Relaxed structures from a DFT study of Mg on Si's site at the C core of the basal 90° Shockley partial in SiC (P63mc)

They can include metastable forms and reference structures, such as a clean host or a free molecule. Learned potentials proposed many of the starting structures, and made any amorphous part.

The defect in the dipole's cell (C448MgSi447), relaxed in r2SCAN:
896
Lattice="19.5304 -20.1947 -1.4829 17.7455 20.1947 1.5496 0 0 12.3107" pbc="T T T"
C 7.005 -2.981 -0.082
Si 5.327 -2.253 -0.102
C 19.088 -17.971 -0.038
Si 20.89 -17.346 -0.04
C 20.976 -15.452 -0.015
C 15.685 -15.423 -0.015
Si 17.462 -14.8 -0.011
Si 22.774 -14.829 -0.009
C 17.497 -12.907 0.012
C 22.811 -12.921 0.019
Si 15.736 -12.273 0.014
Si 21.041 -12.288 0.018
Si 26.386 -12.308 0.038
C 10.428 -10.414 0.026
C 15.735 -10.396 0.034
C 21.05 -10.391 0.039
C 26.393 -10.387 0.049
Si 13.963 -9.776 0.035
Si 19.272 -9.76 0.041
Si 24.617 -9.747 0.048
C 8.647 -7.951 0.007
C 29.972 -7.822 0.05
Si 10.419 -7.354 0.041
C 31.808 -5.315 0.026
Si 6.931 -4.851 -0.031
Si 28.177 -4.585 0.035
C 33.726 -2.81 -0.009
C 28.167 -2.606 0.001
Si 31.96 -2.155 -0.023
C 13.941 -7.9 0.054
C 19.25 -7.863 0.061
C 24.613 -7.828 0.064
Si 15.696 -7.258 0.063
Si 21.022 -7.232 0.067
Si 26.397 -7.182 0.065
C 10.411 -5.507 0.067
C 15.646 -5.375 0.088
C 20.97 -5.339 0.089
C 26.382 -5.257 0.08
Si 12.138 -4.817 0.089
Si 17.393 -4.728 0.093
Si 22.738 -4.696 0.095
C 12.083 -2.935 0.14
C 17.283 -2.836 0.118
C 22.626 -2.799 0.125
Si 15.485 -2.219 0.129
Si 20.797 -2.189 0.12
Si 26.232 -2.087 0.131
C 20.59 -0.304 0.139
Si 18.778 0.324 0.132
Si 10.317 -2.41 0.166
C 15.267 -0.336 0.157
Si 13.436 0.278 0.205
Si 24.051 0.375 0.193
C 25.862 -0.221 0.302
C 9.888 -0.58 0.463
C 8.298 -0.562 1.102
C 29.599 -0.197 1.303
C 4.423 -2.885 1.444
Si 7.883 -2.386 1.446
Si 2.703 -2.216 1.448
C 2.909 -0.323 1.407
Si 4.738 0.292 1.364
Si 31.407 0.394 1.429
C 4.879 2.183 1.403
Si 6.725 2.755 1.439
Si 18.239 -17.332 1.505
C 23.648 -15.472 1.526
C 18.322 -15.441 1.525
Si 14.833 -14.773 1.527
Si 20.108 -14.813 1.529
C 14.855 -12.893 1.549
Si 7.765 -7.348 1.54
C 7.777 -5.494 1.523
C 30.991 -2.758 1.529
Si 34.661 -2.187 1.524
Si 29.202 -2.063 1.501
C 34.863 -0.292 1.488
Si 36.673 0.334 1.498
C 10.637 2.01 1.48
C 31.58 2.277 1.499
Si 33.358 2.886 1.511
Si 28.168 3.027 1.527
C 6.811 4.678 1.486
C 28.18 4.87 1.542
Si 29.949 5.456 1.539
C 8.623 7.251 1.535
C 12.209 9.787 1.546
Si 10.429 10.437 1.542
C 15.798 12.311 1.529
C 21.098 12.283 1.534
Si 17.582 12.931 1.527
Si 22.87 12.888 1.535
Si 12.24 12.973 1.527
C 17.639 14.824 1.504
C 22.905 14.761 1.511
Si 14.095 15.484 1.502
Si 19.43 15.451 1.499
C 19.543 17.348 1.466
Si 17.802 17.995 1.468
C 20.148 -12.913 1.553
C 25.486 -12.941 1.572
Si 13.092 -12.268 1.552
Si 18.383 -12.282 1.554
Si 23.714 -12.297 1.564
C 13.087 -10.404 1.569
C 18.387 -10.394 1.575
C 23.722 -10.388 1.581
Si 11.313 -9.803 1.568
Si 16.613 -9.764 1.577
Si 21.942 -9.756 1.582
Si 27.291 -9.749 1.592
C 11.302 -7.944 1.58
C 16.588 -7.875 1.598
C 21.927 -7.85 1.602
C 27.294 -7.816 1.6
Si 13.053 -7.296 1.595
Si 18.352 -7.243 1.604
Si 23.705 -7.212 1.607
Si 29.078 -7.175 1.588
C 13.02 -5.425 1.623
C 18.297 -5.356 1.627
C 23.665 -5.31 1.627
C 29.09 -5.236 1.576
Si 9.539 -4.914 1.608
Si 14.754 -4.753 1.633
Si 20.055 -4.715 1.632
Si 25.445 -4.651 1.63
Si 30.92 -4.664 1.562
C 21.259 2.229 1.648
C 26.435 2.389 1.639
Si 12.342 2.777 1.645
Si 17.711 2.838 1.643
Si 22.99 2.881 1.646
C 12.246 4.679 1.605
C 17.623 4.727 1.613
C 22.926 4.762 1.611
Si 8.629 5.31 1.574
Si 14.023 5.333 1.605
Si 19.383 5.367 1.608
Si 24.665 5.435 1.597
C 13.998 7.243 1.577
C 19.343 7.258 1.584
C 24.646 7.302 1.578
C 29.954 7.322 1.56
Si 12.207 7.871 1.571
Si 17.56 7.88 1.579
Si 22.87 7.897 1.58
Si 28.18 7.926 1.564
C 17.551 9.772 1.557
C 22.857 9.766 1.563
Si 15.775 10.407 1.55
Si 21.088 10.398 1.556
Si 26.397 10.383 1.567
C 9.553 -3.086 1.677
C 14.658 -2.863 1.666
C 19.94 -2.821 1.657
C 25.356 -2.746 1.667
Si 12.873 -2.264 1.689
Si 18.13 -2.202 1.658
Si 23.491 -2.162 1.668
C 17.933 -0.317 1.672
C 23.234 -0.28 1.719
Si 16.116 0.309 1.687
Si 21.425 0.34 1.682
C 15.956 2.201 1.654
C 12.594 -0.389 1.772
Si 10.722 0.171 1.904
Si 26.616 0.549 1.876
Si 7.434 0.215 2.751
Si 28.839 0.556 2.813
C 5.578 -0.391 2.875
C 7.464 2.038 2.934
C 19.089 -17.97 3.042
Si 20.891 -17.346 3.041
Si 6.93 -4.85 3.047
C 7 -2.98 2.995
Si 5.314 -2.263 2.974
C 32.219 -0.264 2.98
Si 2.06 0.32 2.957
Si 34.028 0.352 3.023
C 2.218 2.21 2.978
C 34.195 2.24 3.048
C 29.008 2.395 3.044
Si 4.037 2.822 2.97
Si 30.768 2.95 3.045
Si 5.931 5.329 3.026
C 14.971 14.842 3.044
C 20.283 14.805 3.044
Si 22.064 15.42 3.04
Si 16.774 15.464 3.039
C 16.885 17.363 3.013
C 20.976 -15.452 3.064
C 15.685 -15.423 3.062
Si 17.462 -14.799 3.067
Si 22.775 -14.83 3.069
C 17.497 -12.907 3.089
C 22.811 -12.922 3.096
Si 15.736 -12.273 3.092
Si 21.042 -12.288 3.096
Si 26.387 -12.311 3.122
C 10.428 -10.414 3.103
C 15.735 -10.396 3.111
C 21.05 -10.391 3.117
C 26.394 -10.389 3.127
Si 13.963 -9.776 3.112
Si 19.272 -9.76 3.118
Si 24.618 -9.748 3.125
C 8.647 -7.951 3.085
C 13.941 -7.9 3.132
C 19.25 -7.864 3.139
C 24.613 -7.829 3.142
C 29.972 -7.822 3.128
Si 10.419 -7.354 3.118
Si 15.697 -7.259 3.14
Si 21.022 -7.232 3.144
Si 26.397 -7.183 3.143
C 10.411 -5.508 3.144
C 31.808 -5.315 3.104
Si 28.177 -4.585 3.113
C 33.726 -2.81 3.069
C 28.167 -2.606 3.078
Si 31.96 -2.155 3.055
C 14.944 4.71 3.15
C 9.534 4.801 3.094
C 25.549 4.833 3.136
C 30.811 4.819 3.073
Si 11.303 5.313 3.13
Si 16.713 5.354 3.146
Si 22.033 5.385 3.146
Si 27.302 5.472 3.092
C 11.331 7.248 3.109
C 16.676 7.253 3.121
C 21.999 7.268 3.122
C 27.296 7.328 3.101
Si 9.53 7.856 3.091
Si 14.886 7.872 3.115
Si 20.221 7.885 3.119
Si 25.521 7.916 3.113
C 9.536 9.793 3.081
C 14.883 9.774 3.093
C 20.208 9.768 3.099
C 25.511 9.774 3.107
Si 13.104 10.417 3.086
Si 18.437 10.404 3.092
Si 23.737 10.388 3.099
C 13.125 12.332 3.069
C 18.455 12.299 3.07
C 23.738 12.259 3.08
Si 14.918 12.944 3.065
Si 20.231 12.918 3.068
C 15.647 -5.377 3.166
C 20.97 -5.339 3.167
C 26.382 -5.257 3.158
Si 12.138 -4.818 3.167
Si 17.394 -4.728 3.171
Si 22.738 -4.696 3.173
C 12.086 -2.937 3.217
C 17.285 -2.837 3.196
C 22.626 -2.799 3.203
Si 10.321 -2.401 3.245
Si 15.487 -2.22 3.207
Si 20.797 -2.189 3.198
Si 26.231 -2.087 3.209
C 15.272 -0.337 3.235
C 20.59 -0.305 3.217
Si 18.778 0.323 3.209
C 13.269 2.165 3.207
C 18.618 2.215 3.186
C 23.873 2.261 3.191
Mg 9.476 2.66 3.215
Si 15.032 2.817 3.189
Si 20.363 2.853 3.181
Si 25.572 2.975 3.175
C 20.283 4.738 3.152
Si 13.44 0.273 3.285
Si 24.05 0.375 3.271
C 25.861 -0.221 3.38
C 9.899 -0.564 3.555
C 8.309 -0.554 4.166
C 29.598 -0.197 4.381
Si 4.741 0.291 4.44
C 4.424 -2.883 4.528
Si 7.886 -2.384 4.517
Si 2.704 -2.216 4.528
C 2.911 -0.322 4.49
Si 31.407 0.394 4.506
C 4.891 2.181 4.516
Si 6.745 2.748 4.481
C 19.543 17.347 4.546
Si 17.802 17.994 4.546
C 17.989 19.89 4.52
Si 18.238 -17.331 4.583
C 23.65 -15.472 4.605
C 18.322 -15.441 4.603
Si 14.833 -14.772 4.605
Si 20.108 -14.812 4.606
C 14.855 -12.893 4.627
C 20.148 -12.913 4.63
Si 13.092 -12.268 4.629
Si 18.383 -12.282 4.632
Si 23.712 -12.299 4.641
C 13.087 -10.404 4.647
Si 11.313 -9.803 4.645
Si 7.765 -7.348 4.617
C 7.777 -5.495 4.6
Si 30.92 -4.664 4.64
C 30.991 -2.758 4.607
Si 34.662 -2.187 4.602
Si 29.201 -2.063 4.579
C 34.863 -0.292 4.567
Si 36.674 0.334 4.577
C 31.58 2.278 4.577
Si 33.358 2.886 4.589
Si 28.168 3.027 4.604
C 6.816 4.672 4.56
C 28.18 4.87 4.619
Si 8.636 5.3 4.609
Si 29.949 5.456 4.617
C 8.626 7.245 4.643
C 29.954 7.322 4.637
Si 12.208 7.87 4.644
Si 28.18 7.926 4.641
C 12.209 9.787 4.63
C 17.551 9.771 4.635
C 22.857 9.766 4.641
Si 10.429 10.436 4.619
Si 15.775 10.407 4.629
Si 21.088 10.398 4.634
Si 26.397 10.383 4.645
C 15.798 12.311 4.607
C 21.098 12.283 4.612
Si 17.582 12.931 4.605
Si 22.869 12.888 4.613
Si 12.24 12.973 4.605
C 17.639 14.824 4.582
C 22.903 14.762 4.589
Si 14.095 15.483 4.58
Si 19.43 15.45 4.578
C 25.484 -12.946 4.651
C 18.387 -10.394 4.653
C 23.723 -10.389 4.659
Si 16.613 -9.764 4.655
Si 21.942 -9.757 4.66
Si 27.291 -9.75 4.669
C 11.302 -7.945 4.657
C 16.588 -7.875 4.676
C 21.927 -7.851 4.68
C 27.294 -7.818 4.678
Si 13.053 -7.296 4.673
Si 18.352 -7.243 4.682
Si 23.706 -7.213 4.684
Si 29.078 -7.176 4.666
C 13.02 -5.425 4.701
C 18.297 -5.356 4.705
C 23.666 -5.31 4.705
C 29.09 -5.237 4.653
Si 9.539 -4.914 4.683
Si 14.755 -4.754 4.71
Si 20.055 -4.715 4.71
Si 25.445 -4.651 4.708
C 14.661 -2.867 4.744
C 19.941 -2.821 4.735
C 25.356 -2.747 4.745
Si 18.13 -2.203 4.736
Si 23.491 -2.162 4.746
C 15.956 2.201 4.734
C 21.258 2.229 4.725
C 26.435 2.389 4.716
Si 17.711 2.838 4.721
Si 22.99 2.881 4.723
C 12.244 4.67 4.679
C 17.623 4.727 4.691
C 22.926 4.762 4.689
Si 14.019 5.328 4.681
Si 19.383 5.367 4.686
Si 24.665 5.435 4.674
C 13.998 7.241 4.657
C 19.344 7.258 4.662
C 24.646 7.302 4.656
Si 17.56 7.88 4.657
Si 22.87 7.897 4.658
C 9.553 -3.086 4.751
Si 12.878 -2.267 4.766
C 12.608 -0.401 4.85
C 17.934 -0.318 4.751
C 23.235 -0.28 4.797
Si 16.117 0.309 4.765
Si 21.425 0.34 4.76
Si 12.331 2.756 4.755
C 10.661 2.007 4.895
Si 10.748 0.178 5.007
Si 26.615 0.549 4.953
Si 7.497 0.211 5.814
C 5.613 -0.362 5.948
Si 28.84 0.556 5.891
Si 5.328 -2.252 6.049
Si 2.061 0.321 6.036
C 7.687 2.104 6.025
C 19.088 -17.969 6.12
Si 20.89 -17.345 6.119
C 20.976 -15.45 6.142
C 15.684 -15.423 6.14
Si 17.461 -14.799 6.145
Si 22.775 -14.828 6.146
Si 6.932 -4.85 6.123
C 7.006 -2.98 6.071
C 33.726 -2.81 6.147
Si 31.96 -2.154 6.133
C 32.218 -0.264 6.058
Si 34.028 0.352 6.101
C 2.218 2.212 6.062
C 34.195 2.24 6.126
C 29.007 2.395 6.122
Si 4.037 2.824 6.052
Si 30.767 2.951 6.123
Si 5.933 5.325 6.097
C 13.125 12.332 6.148
C 18.455 12.299 6.147
Si 14.918 12.944 6.143
Si 20.231 12.918 6.146
C 14.971 14.842 6.122
C 20.283 14.805 6.122
Si 22.065 15.42 6.12
Si 16.774 15.464 6.117
C 16.885 17.363 6.091
C 17.496 -12.907 6.167
C 22.81 -12.921 6.174
Si 15.736 -12.273 6.169
Si 21.041 -12.287 6.174
Si 26.389 -12.32 6.195
C 10.428 -10.414 6.181
C 15.735 -10.396 6.189
C 21.05 -10.391 6.194
C 26.398 -10.397 6.204
Si 13.963 -9.776 6.19
Si 19.272 -9.76 6.196
Si 24.619 -9.752 6.202
C 8.647 -7.951 6.162
C 13.941 -7.9 6.21
C 19.25 -7.863 6.217
C 24.614 -7.831 6.219
C 29.972 -7.823 6.206
Si 10.419 -7.354 6.195
Si 15.696 -7.258 6.219
Si 21.022 -7.233 6.222
Si 26.398 -7.183 6.22
C 10.41 -5.508 6.221
C 15.647 -5.377 6.245
C 20.97 -5.339 6.244
C 26.382 -5.258 6.235
C 31.808 -5.315 6.182
Si 12.138 -4.819 6.245
Si 17.394 -4.728 6.249
Si 28.177 -4.585 6.19
C 28.167 -2.607 6.156
Si 9.573 2.68 6.214
C 9.533 4.623 6.184
C 14.947 4.711 6.228
C 20.283 4.738 6.23
C 25.55 4.832 6.214
C 30.81 4.819 6.15
Si 11.322 5.29 6.201
Si 16.714 5.355 6.224
Si 22.033 5.385 6.224
Si 27.302 5.471 6.169
C 11.311 7.223 6.184
C 16.677 7.253 6.199
C 21.999 7.268 6.2
C 27.296 7.328 6.179
Si 9.528 7.868 6.169
Si 14.886 7.871 6.192
Si 20.221 7.885 6.197
Si 25.521 7.916 6.191
C 9.538 9.795 6.161
C 14.883 9.773 6.171
C 20.208 9.768 6.177
C 25.511 9.774 6.185
Si 13.104 10.417 6.165
Si 18.437 10.403 6.17
Si 23.737 10.388 6.177
C 23.738 12.259 6.158
Si 22.738 -4.696 6.251
C 12.085 -2.938 6.294
C 17.284 -2.837 6.274
C 22.626 -2.799 6.281
Si 10.318 -2.412 6.324
Si 15.487 -2.22 6.285
Si 20.797 -2.189 6.276
Si 26.232 -2.087 6.286
C 15.273 -0.337 6.315
C 20.59 -0.304 6.296
Si 18.778 0.323 6.288
Si 24.051 0.376 6.348
C 13.299 2.17 6.301
C 18.618 2.215 6.265
C 23.874 2.261 6.268
Si 15.045 2.819 6.275
Si 20.364 2.853 6.259
Si 25.572 2.975 6.253
Si 13.445 0.279 6.361
C 25.863 -0.221 6.457
C 9.899 -0.591 6.628
C 8.309 -0.563 7.253
C 29.596 -0.197 7.459
Si 4.757 0.294 7.515
C 4.431 -2.876 7.602
Si 7.886 -2.391 7.598
Si 2.708 -2.213 7.604
C 2.922 -0.319 7.564
C 34.863 -0.292 7.644
Si 31.406 0.395 7.584
C 4.931 2.183 7.578
Si 6.781 2.766 7.575
C 6.819 4.676 7.64
C 19.544 17.348 7.625
Si 17.803 17.995 7.625
C 17.991 19.89 7.599
Si 18.236 -17.33 7.659
C 23.652 -15.471 7.68
C 18.321 -15.44 7.68
Si 14.833 -14.772 7.683
Si 20.107 -14.811 7.683
C 14.855 -12.892 7.705
C 20.147 -12.912 7.707
C 25.485 -12.946 7.727
Si 13.092 -12.268 7.707
Si 18.382 -12.281 7.71
Si 23.712 -12.298 7.718
C 13.087 -10.404 7.725
C 18.387 -10.393 7.731
C 23.724 -10.389 7.737
Si 11.313 -9.803 7.723
Si 16.613 -9.763 7.733
Si 21.942 -9.757 7.737
Si 27.291 -9.752 7.747
C 11.301 -7.944 7.735
Si 7.765 -7.349 7.695
Si 29.078 -7.175 7.743
C 7.776 -5.496 7.678
C 29.089 -5.237 7.731
Si 30.92 -4.663 7.718
C 30.99 -2.757 7.685
Si 34.661 -2.187 7.68
Si 29.201 -2.063 7.656
Si 36.674 0.335 7.655
C 31.579 2.278 7.654
Si 33.357 2.887 7.666
Si 28.168 3.027 7.682
C 28.18 4.87 7.697
Si 8.63 5.281 7.702
Si 29.949 5.456 7.694
C 8.636 7.219 7.707
C 13.994 7.239 7.734
C 19.344 7.259 7.74
C 24.646 7.302 7.734
C 29.954 7.322 7.715
Si 12.202 7.86 7.721
Si 17.56 7.88 7.735
Si 22.87 7.897 7.735
Si 28.18 7.926 7.719
C 12.207 9.779 7.705
C 17.551 9.772 7.713
C 22.857 9.766 7.719
Si 10.43 10.437 7.697
Si 15.776 10.406 7.706
Si 21.088 10.398 7.712
Si 26.397 10.383 7.722
C 15.798 12.31 7.685
C 21.098 12.283 7.689
Si 17.582 12.931 7.682
Si 22.87 12.888 7.691
Si 12.24 12.973 7.683
C 17.639 14.824 7.66
C 22.905 14.762 7.667
Si 14.095 15.484 7.657
Si 19.43 15.451 7.656
C 16.588 -7.875 7.754
C 21.927 -7.851 7.757
C 27.295 -7.819 7.755
Si 13.053 -7.296 7.751
Si 18.352 -7.243 7.76
Si 23.706 -7.213 7.762
C 13.019 -5.425 7.779
C 18.297 -5.355 7.783
C 23.666 -5.311 7.783
Si 9.539 -4.919 7.762
Si 14.752 -4.751 7.788
Si 20.055 -4.715 7.788
Si 25.445 -4.651 7.785
C 9.552 -3.094 7.831
C 14.655 -2.86 7.821
C 19.94 -2.821 7.813
C 25.356 -2.746 7.823
Si 12.868 -2.259 7.842
Si 18.13 -2.202 7.814
Si 23.491 -2.162 7.824
C 17.934 -0.317 7.83
Si 16.118 0.309 7.844
Si 21.426 0.34 7.838
C 10.517 2.082 7.838
C 15.963 2.201 7.818
C 21.26 2.229 7.803
C 26.435 2.389 7.794
Si 12.315 2.764 7.807
Si 17.715 2.838 7.802
Si 22.991 2.881 7.801
C 12.242 4.67 7.759
C 17.624 4.727 7.769
C 22.927 4.762 7.766
Si 14.023 5.328 7.758
Si 19.383 5.367 7.764
Si 24.666 5.435 7.752
C 12.585 -0.379 7.925
C 23.236 -0.28 7.875
Si 26.615 0.549 8.031
Si 10.706 0.185 8.058
Si 7.492 0.208 8.9
C 5.614 -0.36 9.028
Si 28.84 0.556 8.97
Si 5.329 -2.252 9.129
C 32.218 -0.264 9.135
Si 2.066 0.322 9.111
C 7.679 2.106 9.117
C 2.229 2.213 9.132
Si 4.051 2.825 9.124
C 19.087 -17.969 9.193
Si 20.888 -17.345 9.19
C 20.976 -15.45 9.217
C 15.685 -15.423 9.218
Si 17.461 -14.799 9.222
Si 22.773 -14.827 9.223
C 17.496 -12.907 9.245
Si 15.736 -12.273 9.247
C 8.647 -7.951 9.24
Si 6.932 -4.851 9.202
C 7.006 -2.98 9.151
C 33.726 -2.81 9.224
C 28.167 -2.607 9.234
Si 31.959 -2.154 9.21
Si 34.027 0.353 9.178
C 34.193 2.24 9.202
C 29.007 2.396 9.2
Si 30.767 2.951 9.201
C 30.81 4.819 9.228
Si 5.93 5.329 9.181
Si 27.302 5.472 9.247
Si 9.529 7.861 9.246
C 9.537 9.789 9.236
C 14.883 9.773 9.248
Si 13.104 10.414 9.241
Si 18.438 10.404 9.248
C 13.125 12.33 9.224
C 18.456 12.3 9.225
C 23.738 12.258 9.236
Si 14.918 12.943 9.22
Si 20.233 12.919 9.224
C 14.971 14.842 9.2
C 20.285 14.807 9.2
Si 22.067 15.423 9.196
Si 16.774 15.465 9.195
C 16.885 17.363 9.169
C 22.81 -12.92 9.25
Si 21.04 -12.287 9.251
Si 26.387 -12.318 9.275
C 10.428 -10.414 9.258
C 15.735 -10.396 9.267
C 21.05 -10.39 9.272
C 26.398 -10.395 9.282
Si 13.963 -9.776 9.268
Si 19.272 -9.76 9.274
Si 24.619 -9.751 9.281
C 13.941 -7.9 9.287
C 19.25 -7.863 9.295
C 24.614 -7.831 9.297
C 29.972 -7.823 9.282
Si 10.419 -7.355 9.274
Si 15.696 -7.257 9.296
Si 21.022 -7.232 9.3
Si 26.398 -7.183 9.298
C 10.411 -5.509 9.3
C 15.645 -5.375 9.322
C 20.97 -5.339 9.322
C 26.382 -5.257 9.313
C 31.808 -5.314 9.259
Si 12.137 -4.817 9.322
Si 17.393 -4.727 9.326
Si 22.738 -4.696 9.328
Si 28.177 -4.585 9.268
C 18.623 2.215 9.343
C 23.874 2.262 9.346
Si 9.539 2.697 9.301
Si 15.029 2.817 9.344
Si 20.366 2.853 9.337
Si 25.572 2.975 9.331
C 9.526 4.628 9.271
C 14.942 4.709 9.306
C 20.284 4.738 9.307
C 25.55 4.833 9.292
Si 11.321 5.292 9.287
Si 16.713 5.353 9.301
Si 22.034 5.385 9.301
C 11.311 7.219 9.264
C 16.674 7.252 9.276
C 22 7.268 9.278
C 27.296 7.328 9.256
Si 14.884 7.871 9.27
Si 20.221 7.885 9.275
Si 25.521 7.916 9.269
C 20.208 9.768 9.254
C 25.511 9.774 9.262
Si 23.737 10.388 9.255
C 12.083 -2.933 9.371
C 17.281 -2.835 9.351
C 22.627 -2.799 9.358
Si 10.317 -2.406 9.396
Si 15.483 -2.218 9.362
Si 20.797 -2.189 9.354
Si 26.232 -2.087 9.364
C 15.264 -0.334 9.391
C 20.591 -0.304 9.373
Si 13.43 0.279 9.438
Si 18.78 0.324 9.366
Si 24.051 0.376 9.426
C 13.256 2.17 9.364
C 25.863 -0.221 9.535
C 9.898 -0.575 9.696
C 8.306 -0.558 10.334
C 29.598 -0.197 10.537
C 2.92 -0.319 10.642
Si 4.753 0.294 10.596
Si 18.238 -17.331 10.736
C 4.43 -2.876 10.68
Si 7.886 -2.389 10.678
Si 2.707 -2.213 10.682
Si 29.201 -2.063 10.734
C 34.863 -0.292 10.721
Si 36.673 0.335 10.73
Si 31.407 0.394 10.662
C 4.924 2.184 10.656
C 31.579 2.278 10.732
Si 6.77 2.768 10.667
Si 33.357 2.886 10.744
C 6.815 4.678 10.721
C 17.64 14.825 10.738
C 22.905 14.763 10.745
Si 14.095 15.484 10.735
Si 19.431 15.452 10.733
C 19.546 17.349 10.701
Si 17.804 17.995 10.701
C 17.994 19.891 10.674
C 23.646 -15.47 10.756
C 18.322 -15.441 10.757
Si 14.833 -14.773 10.761
Si 20.108 -14.812 10.761
C 14.855 -12.893 10.782
C 20.148 -12.913 10.785
C 25.482 -12.943 10.804
Si 13.092 -12.268 10.785
Si 18.383 -12.282 10.788
Si 23.71 -12.297 10.796
C 13.087 -10.404 10.802
C 18.387 -10.393 10.808
C 23.722 -10.388 10.814
Si 11.313 -9.803 10.801
Si 16.613 -9.763 10.81
Si 21.942 -9.756 10.815
Si 27.29 -9.748 10.825
C 11.302 -7.944 10.813
C 16.588 -7.875 10.831
C 21.927 -7.85 10.835
C 27.294 -7.817 10.833
Si 7.765 -7.348 10.773
Si 13.053 -7.295 10.828
Si 18.352 -7.243 10.837
Si 23.706 -7.212 10.839
Si 29.078 -7.176 10.821
C 7.777 -5.495 10.756
C 29.09 -5.237 10.808
Si 9.54 -4.916 10.839
Si 30.92 -4.664 10.795
C 30.991 -2.758 10.762
Si 34.661 -2.187 10.757
Si 28.168 3.027 10.76
C 12.24 4.672 10.839
C 17.623 4.727 10.845
C 22.927 4.762 10.844
C 28.18 4.87 10.775
Si 8.625 5.289 10.793
Si 14.023 5.329 10.838
Si 19.383 5.367 10.841
Si 24.666 5.435 10.83
Si 29.949 5.456 10.772
C 8.634 7.223 10.783
C 13.994 7.239 10.812
C 19.344 7.258 10.817
C 24.646 7.302 10.811
C 29.954 7.322 10.793
Si 12.202 7.861 10.803
Si 17.56 7.88 10.812
Si 22.87 7.897 10.813
Si 28.18 7.926 10.797
C 12.207 9.779 10.782
C 17.552 9.772 10.79
C 22.857 9.766 10.796
Si 10.43 10.438 10.774
Si 15.776 10.407 10.783
Si 21.088 10.398 10.79
Si 26.397 10.383 10.8
C 15.798 12.311 10.762
C 21.098 12.283 10.767
Si 17.583 12.931 10.76
Si 22.87 12.889 10.769
Si 12.24 12.973 10.76
C 13.019 -5.424 10.857
C 18.297 -5.355 10.86
C 23.666 -5.31 10.86
Si 14.752 -4.751 10.866
Si 20.055 -4.715 10.865
Si 25.445 -4.651 10.863
C 9.554 -3.088 10.906
C 14.653 -2.859 10.899
C 19.94 -2.821 10.89
C 25.356 -2.746 10.9
Si 12.866 -2.258 10.921
Si 18.129 -2.202 10.891
Si 23.491 -2.162 10.901
C 17.933 -0.317 10.905
Si 16.115 0.309 10.92
Si 21.426 0.34 10.916
C 10.51 2.086 10.891
C 15.957 2.201 10.884
C 21.26 2.229 10.881
C 26.435 2.389 10.872
Si 12.311 2.769 10.888
Si 17.713 2.838 10.875
Si 22.991 2.881 10.879
C 12.58 -0.376 11.006
C 23.236 -0.28 10.952
Si 10.699 0.187 11.141
Si 26.616 0.549 11.11
Si 7.485 0.211 11.985
Si 28.84 0.556 12.047
C 5.608 -0.361 12.109
C 32.219 -0.264 12.213
Si 2.059 0.322 12.187
C 7.667 2.107 12.197
C 2.212 2.212 12.203
Si 4.027 2.826 12.196
C 16.885 17.363 12.245
Si 34.028 0.352 12.255
C 34.195 2.24 12.28
C 29.007 2.396 12.277
Si 30.767 2.95 12.279
C 30.81 4.819 12.306
Si 5.928 5.33 12.266
Si 27.302 5.471 12.325
C 11.309 7.225 12.345
C 27.296 7.328 12.334
Si 9.526 7.872 12.324
Si 14.886 7.872 12.347
Si 25.521 7.916 12.346
C 9.538 9.798 12.31
C 14.883 9.774 12.325
C 20.208 9.768 12.332
C 25.511 9.774 12.34
Si 13.104 10.418 12.318
Si 18.437 10.404 12.325
Si 23.737 10.388 12.332
C 13.125 12.332 12.3
C 18.456 12.3 12.303
C 23.738 12.259 12.313
Si 14.918 12.944 12.297
Si 20.232 12.919 12.301
C 14.971 14.842 12.277
C 20.285 14.807 12.277
Si 22.067 15.423 12.274
Si 16.774 15.465 12.272
C 13.283 2.172 12.425
C 18.618 2.215 12.419
C 23.874 2.261 12.424
Si 9.523 2.709 12.38
Si 15.042 2.821 12.417
Si 20.364 2.853 12.414
Si 25.572 2.975 12.409
C 9.523 4.636 12.35
C 14.946 4.712 12.383
C 20.283 4.738 12.385
C 25.55 4.833 12.369
Si 11.319 5.296 12.371
Si 16.715 5.355 12.379
Si 22.033 5.385 12.379
C 16.676 7.253 12.353
C 21.999 7.268 12.355
Si 20.221 7.885 12.352
C 17.989 19.89 13.751
